PBEsol on r²SCAN+rVV10 geometries predicts that Ca/Hf co-doped BaTiO₃ perovskite (2 Ca replacing Ba and 2 Hf replacing Ti per 8 f.u.) (one quasi-random cell, stress-free, space group Cm, pseudocubic axes a ≤ b ≤ c) (remark: not checked against measurements) has a mean Born effective charge of Ti along a of 6.15 e, a mean Born effective charge of Ti along b of 6.15 e, a mean Born effective charge of Ti along c of 5.21 e, a mean Born effective charge of Hf along a of 6.55 e, a mean Born effective charge of Hf along b of 6.55 e and a mean Born effective charge of Hf along c of 5.90 e.
PBEsol on r²SCAN+rVV10 geometries predicts that a (110)-stacked superlattice of perovskite-structured CaTiO₃ and CaZrO₃ (1 and 1 cation planes in turn, stress-free, space group P21/c, pseudocubic axes a ≤ b) (remark: not checked against measurements) has a mean Born effective charge of Ti along a of 6.00 e, a mean Born effective charge of Ti along b of 5.85 e, a mean Born effective charge of Ti along c of 5.02 e, a mean Born effective charge of O along a of -2.85 e, a mean Born effective charge of O along b of -2.82 e and a mean Born effective charge of O along c of -2.61 e.
PBEsol on r²SCAN+rVV10 geometries predicts that the anatase polymorph of TiO₂ with 2 Y and 1 W incorporated substitutionally at Ti sites for every 16 formula units (lowest arrangement found, stress-free, space group P1, the ideal anatase cell's axes a ≤ b) (remark: not checked against measurements) has a mean Born effective charge of Ti along a of 6.30 e, a mean Born effective charge of Ti along b of 6.12 e, a mean Born effective charge of Ti along c of 5.26 e, a mean Born effective charge of W along a of 8.47 e, a mean Born effective charge of W along b of 6.81 e and a mean Born effective charge of W along c of 7.48 e.
PBEsol on r²SCAN+rVV10 geometries gives anatase TiO₂ with 4 Sb_Ti + 1 Ti vacancy per 12 f.u. (lowest arrangement found, stress-free, space group P1, the ideal anatase cell's axes a ≤ b) (remark: not checked against measurements) a mean Born effective charge of Ti along a of 5.53 e, a mean Born effective charge of Ti along b of 5.45 e, a mean Born effective charge of Ti along c of 5.02 e, a mean Born effective charge of Sb along a of 5.27 e, a mean Born effective charge of Sb along b of 5.50 e and a mean Born effective charge of Sb along c of 4.98 e.